Simulation summary

rev-vdW-DF2 predicts that Ta3B4 (space group Immm) has a nearest-neighbor B-B distance of 1.798 angstrom, a minimum B-Ta distance of 2.367 angstrom and a nearest-neighbor Ta-Ta distance of 2.908 angstrom.
rev-vdW-DF2 predicts that CuAl2-type dimolybdenum boride has a nearest-neighbor B-B distance of 2.381 angstrom, a minimum B-Mo distance of 2.375 angstrom and a nearest-neighbor Mo-Mo distance of 2.650 angstrom.
rev-vdW-DF2 predicts that Nb5B6 (space group Cmmm) has a nearest-neighbor B-B distance of 1.807 angstrom, a minimum B-Nb distance of 2.373 angstrom and a nearest-neighbor Nb-Nb distance of 2.920 angstrom.
rev-vdW-DF2 predicts that trinickel boride (space group Pnma) has a nearest-neighbor B-B distance of 3.069 angstrom, a minimum B-Ni distance of 2.015 angstrom and a nearest-neighbor Ni-Ni distance of 2.450 angstrom.
r2SCAN gives the (11-24)[1-100] symmetric tilt grain boundary in AlB2-type TiB2 (remark: a lower structure may exist) a nearest-neighbor B-B distance (shortest) of 1.70 angstrom, a shortest B–Ti interatomic distance of 2.21 angstrom and a nearest-neighbor Ti-Ti distance (shortest) of 2.61 angstrom.
rev-vdW-DF2 gives AlB2-type scandium diboride (space group P6/mmm) a nearest-neighbor B-B distance of 1.809 angstrom, a minimum B-Sc distance of 2.521 angstrom and a nearest-neighbor Sc-Sc distance of 3.134 angstrom.
rev-vdW-DF2 predicts that V3B4 (space group Immm) has a nearest-neighbor B-B distance of 1.727 angstrom, a minimum B-V distance of 2.210 angstrom and a nearest-neighbor V-V distance of 2.682 angstrom.
rev-vdW-DF2 predicts that AlB2-type tantalum diboride (space group P6/mmm) has a nearest-neighbor B-B distance of 1.785 angstrom, a minimum B-Ta distance of 2.437 angstrom and a nearest-neighbor Ta-Ta distance of 3.092 angstrom.
rev-vdW-DF2 predicts that HfB12 (space group Fm-3m) has a nearest-neighbor B-B distance of 1.672 angstrom and a minimum B-Hf distance of 2.738 angstrom.
rev-vdW-DF2 predicts that B6C (space group Cmcm) has a nearest-neighbor B-B distance of 1.693 angstrom, a minimum B-C distance of 1.541 angstrom and a nearest-neighbor C-C distance of 3.175 angstrom.